{"compound": "low-density a-InGaZnO4 model with ρ = 5.24 g·cm⁻³", "system": "O atom (bonded to 2 In and 1 Ga; 2.92 Å from the defect) at an O vacancy holding one H (charge -1; as H on metal; the missing O was bonded to 2 Ga and 1 Zn; nearest metals Zn at 1.5 Å, Ga at 1.7 Å, Ga at 2.1 Å, In at 3.3 Å and In at 3.8 Å)", "method": "LAK on r2SCAN geometries", "remark": "such values missed their lab check; a learned potential made the glass; metals trap two of the electrons, and in HSE06 such forms are almost never as stable as charge +1", "¹⁷O quadrupole coupling constant (C_Q) [MHz]": 5.25}